r²SCAN predicts that ZrIr2Si (Cmcm) has a longest distance from Zr to its first shell of neighbours of 3.241 Å. HSE06 predicts that Mg2HfZrN4 (P2/m) (biaxially strained by +1% in the (001) plane) has a longest distance from Zr to its first shell of neighbours of 2.218 Å and a strain normal to the (001) plane of -0.328 %. r²SCAN predicts that Zr3Ti3N (P1) has a longest distance from Zr to its first shell of neighbours of 2.257 Å. r2SCAN+D3(BJ) predicts that HfZr2S3Se3 (Cm) (+1.6% biaxial strain in the (001) plane) has a longest distance from Zr to its first shell of neighbours of 2.706 Å and a strain normal to the (001) plane of -0.758 %. r²SCAN predicts that Zr2TaNbGe2 (Immm) (+1.2% biaxial strain in the (001) plane) has a longest distance from Zr to its first shell of neighbours of 2.835 Å and a strain normal to the (001) plane of -0.640 %. r²SCAN gives Zr4AsSe5 (C2/m) (biaxially strained by +1.2% in the (001) plane) a longest distance from Zr to its first shell of neighbours of 2.795 Å and a strain normal to the (001) plane of -0.797 %. r2SCAN+D3(BJ) predicts that ZrSPo (Pnma) (+3% [100] uniaxial strain) has a longest distance from Zr to its first shell of neighbours of 2.562 Å and a mean transverse strain of -0.501 %. r2SCAN+D3(BJ) predicts that HfZr3S3Se5 (Cm) (under 2 GPa pressure) has a longest distance from Zr to its first shell of neighbours of 2.682 Å and a change in volume of -5.238 %. r²SCAN gives Zr6FeCd5 (Immm) (under 6 GPa pressure) a longest distance from Zr to its first shell of neighbours of 3.207 Å and a change in volume of -5.038 %. HSE06 predicts that NaLiMgZrSe4 (P2/m) (-1% [100] uniaxial strain) has a longest distance from Zr to its first shell of neighbours of 2.725 Å and a mean transverse strain of 0.231 %. r²SCAN predicts that ZrTa6C7 (C2/m) (biaxially strained by +1% in the (001) plane) has a longest distance from Zr to its first shell of neighbours of 2.313 Å and a strain normal to the (001) plane of -0.609 %. r2SCAN+rVV10 predicts that ZrTa2SnSe8 (P2/m) (+1% [010] uniaxial strain) has a longest distance from Zr to its first shell of neighbours of 2.687 Å and a mean transverse strain of -0.213 %. r2SCAN+D3(BJ) predicts that SnZrSe2Te2 (Cm) (biaxially strained by -2.4% in the (100) plane) has a longest distance from Zr to its first shell of neighbours of 2.960 Å and a strain normal to the (100) plane of 1.586 %. r²SCAN predicts that HfZr2N (Immm) has a longest distance from Zr to its first shell of neighbours of 2.271 Å. r²SCAN gives ordered Hf0.5Zr0.5Ag4 (C2/m) (+2.4% [100] uniaxial strain) a longest distance from Zr to its first shell of neighbours of 3.011 Å and a mean transverse strain of -0.842 %.